| Compound | Space group | Functional | Directionally averaged Drude plasma energy [eV] |
|---|---|---|---|
| Al4PdTi3 | P4/mmm | r²SCAN, from the Fermi surface | 3.93 |
| layered perovskite O4Sr2V | - | r²SCAN, from the Fermi surface | 2.23 |
| In2NSr4 | I4_1/amd | r²SCAN, from the Fermi surface | 2.05 |
| InN2Zr3 | P6_3/mmc | r²SCAN, from the Fermi surface | 2.67 |
| Ba2Bi4Cd3 | Cmce | r²SCAN, from the Fermi surface | 2.75 |
| Au5GaZn | Cmcm | r²SCAN, from the Fermi surface | 6.47 |
| C54 Ge2Ti | - | r²SCAN, from the Fermi surface | 5.03 |
| Bi2Pd3S2 | I2_13 | r²SCAN+rVV10, from the Fermi surface | 3.44 |
| YCu4P3 | P4/nmm | r²SCAN, from the Fermi surface | 2.95 |
| α-PdSn2 | - | r²SCAN+rVV10, from the Fermi surface | 4.97 |
| Ba3MgTl | Cmcm | r²SCAN+rVV10, from the Fermi surface | 2.43 |
| Bi8Cu3La4 | P-42m | r²SCAN, from the Fermi surface | 4.40 |
| Ni6SbZn | Fm-3m | r²SCAN, from the Fermi surface | 3.41 |
| Nb3S2 | Pnma | r²SCAN+rVV10, from the Fermi surface | 2.48 |
| BaNb4O5F | P4/mmm | r²SCAN, from the Fermi surface | 3.02 |
| Ga7PdPr2 | P-4m2 | r²SCAN, from the Fermi surface | 3.64 |
| SiTi2 | I4/mcm | r²SCAN, from the Fermi surface | 3.07 |
| B2Cr2Si | Cmmm | r²SCAN, from the Fermi surface | 3.06 |
| AlFe5Si4 | P4/mmm | r²SCAN, from the Fermi surface | 4.02 |
| Ca2PtZn | Amm2 | r²SCAN, from the Fermi surface | 4.28 |
| C36 MgNi2 | P63/mmc | r²SCAN+rVV10, from the Fermi surface | 3.43 |
| Co2In3 | C2/m | r²SCAN, from the Fermi surface | 2.73 |
| C4N3Ti8 | C2/m | r²SCAN, from the Fermi surface | 3.55 |
| S3Sb3Se | P-1 | r²SCAN+rVV10, from the Fermi surface | 2.52 |
| MgIn5O8 | F-43m | r²SCAN, from the Fermi surface | 2.89 |
| Ag6Au3In | P2_1/m | r²SCAN, from the Fermi surface | 6.39 |
| Li2TiAs2 | P-3m1 | r²SCAN+rVV10, from the Fermi surface | 2.11 |
| As2SSc3 | Immm | r²SCAN, from the Fermi surface | 4.15 |
| Pb2Se3Tl | P-3m1 | r²SCAN+rVV10, from the Fermi surface | 3.62 |
| B2Ru | P6/mmm | r²SCAN, from the Fermi surface | 6.15 |
| AlC3Nb4 MAX phase | - | r²SCAN, from the Fermi surface | 3.08 |
| TiCo4Al3 | R-3m | r²SCAN, from the Fermi surface | 3.45 |